Calculated properties

- AuSn5P4 (gold tin phosphide) in I4/mmm, No. 139, (110) surface, film thickness 11.1 Å: HISS (remark: doubtful: it includes the strain energy of another functional's geometry) surface energy per unit area 0.40 J m⁻²